First-principles data

Calculations on Hg1 K2 S3 Se1 Si1 (Cm) with r2SCAN yield a static relative permittivity of 10.
Calculations on Mg1 S1 (R3m) with r2SCAN yield a static relative permittivity of 6. When Mg1 S1 (rock salt, Fm-3m) is measured, the static permittivity is 11.
With r2SCAN, we obtain for Cs1 Cu1 K4 O2 Se1 (P4/mmm) (+1.5% uniaxial strain along [001], other dimensions held) a static relative permittivity of 8.
Calculations on F6 Li1 V1 (C2/m) with r2SCAN+D3(BJ) yield a static relative permittivity of 7.
Calculations on Al1 Be1 P3 Si1 (Cc) with PBEsol yield a static relative permittivity of 11.
With r2SCAN+D4, we obtain for As1 Mg1 P1 Si1 (Cc) a static relative permittivity of 10.
With r2SCAN+D3(BJ)-ATM, we obtain for α-PbO2-type GeO2 (Pbcn) (+1.5% shear strain between [010] and [100]) a static relative permittivity of 13. As measured, unstrained GeO2 (phase not stated) has a static permittivity of 7.44 (in the basal plane, 298 K, infrared).
With PBEsol, we obtain for Al5 As1 Ga1 P5 (Cm) (-1% biaxial strain in the (001) plane) a static relative permittivity of 11.
With PBEsol, we obtain for ordered Cs0.5K1.5Pb2O3 (R3) a static relative permittivity of 11.
Calculations on Cd1 Pb1 S1 Te1 (R3m) with PBEsol (remark: doubtful) yield a static relative permittivity of 15.
Calculations on Br2 Cs1 F4 Rb1 Te1 (I-4m2) with PBEsol yield a static relative permittivity of 7.
Calculations on Cd3 Sn1 Te4 (I-42m) with r2SCAN yield a static relative permittivity of 13.
Calculations on Ca1 Cd2 Cs2 Se4 (C2/m) with r2SCAN yield a static relative permittivity of 11.
With r2SCAN, we obtain for Ge1 O9 Si3 Sn1 (C2) a static relative permittivity of 16.
Calculations on La1 Li1 Na1 Te4 Y1 (P2/m) with PBEsol (remark: doubtful) yield a static relative permittivity of 18.
With r2SCAN, we obtain for Br1 Cs2 I1 K2 O1 (I4mm) (on the lattice of Cs2Rb2OIBr) a static relative permittivity of 8.
Calculations on ordered Cs0.5Rb0.5NaS (P4mm) with PBEsol yield a static relative permittivity of 9.
Calculations on ordered MgAl0.5Ga1.5O4 (R-3m) with r2SCAN yield a static relative permittivity of 9.
With r2SCAN, we obtain for Bi3 O4 Se2 Y1 (Amm2) a static relative permittivity of 96.
Calculations on Al1 F6 Sc1 (Fm-3m) with PBEsol yield a static relative permittivity of 6.
With r2SCAN, we obtain for Ba1 N8 O1 Si6 (Imm2) a static relative permittivity of 12.
Calculations on ordered SrLuCuSe1.5S1.5 (Cm) with PBEsol (remark: doubtful) yield a static relative permittivity of 16.
With r2SCAN, we obtain for MgZnCd2Te4 (Cm) (+1.5% biaxial strain in the (010) plane) a static relative permittivity of 10.
With PBEsol, we obtain for Br4 Rb2 S1 (I4/mmm) a static relative permittivity of 7.
With PBEsol, we obtain for Be2 Mg1 Se3 (Cc) a static relative permittivity of 8.
With r2SCAN, we obtain for Ag1 Cu2 Fr1 Se2 (C2/m) (-1% biaxial strain in the (010) plane) a static relative permittivity of 6.
Calculations on Cs3LaSc2S6 (Cm) with PBEsol yield a static relative permittivity of 15.
Calculations on MgBe2Se2S (Cc) with r2SCAN yield a static relative permittivity of 8.
With PBEsol, we obtain for Al1 Au1 S2 (R-3m) a static relative permittivity of 11.
Calculations on O12 W1 Y6 (R-3) with PBEsol yield a static relative permittivity of 23.
Calculations on Ba3La4O9 (R3) with r2SCAN yield a static relative permittivity of 29.
Calculations on Hf2 Na2 O5 (C2/m) (+1.5% uniaxial strain along [100]) with r2SCAN yield a static relative permittivity of 8.